Calculated properties

Calculations on Cl6CsRbSn [F-43m, cubic] with GGA-PBEsol yield a formation enthalpy of -1.59 eV per atom.

Calculations on MgMn2O4 [I4_1/a, tetragonal] with vdW-DF (remark: not the ground state) yield a maximum atom-resolved spin moment of 3.664 Bohr magnetons.

With GGA-PBE, we obtain for the Ag3Al4 (11-20) surface [R3m, rhombohedral] (d_slab = 5.8 Å) a near-Fermi-level density of states (DOS, window half-width ≈ 0.2 eV) of 0.461 states/eV per atom.

With GGA-PBEsol, we obtain for CoGePt2Si2Ti3 [Amm2, orthorhombic] a volume of 14.2 Å3/atom.

With GGA-PBE, we obtain for Co2Ni3Si10 [C2/m, monoclinic] a near-Fermi-level density of states (DOS, window half-width ≈ 0.4 eV) of 0.195 states/eV per atom.

With GGA-PBEsol, we obtain for the neutral nitrogen self-interstitial in H2KN [P2_1/m, monoclinic] (supercell size: 32 atoms, reference: pure elements) (remark: doubtful: it includes the strain energy of another functional's geometry) a formation energy of 1.11 eV.

Calculations on a neutral Ti vacancy (site 1 of 2) in HfZrTi2O8 [Cm] (36-atom cell, from the pure elements) with GGA-PBEsol yield a formation energy of 16.25 eV.

With r2SCAN+SOC, we obtain for the MnP-type PdSn (0 0 1) surface (d_slab = 6.3 Å) a computed VBM–CBM gap of 0.00 eV. Experiment gives bulk PdSn (B31, Pnma) a band gap of 0 eV (a metal, no gap).